When LiYBaS3 (space group P21/m, monoclinic) is calculated with MACE-MPA-0 (machine-learned potential), the lowest optical phonon at the zone centre (negative if imaginary) is 51.99 cm⁻¹.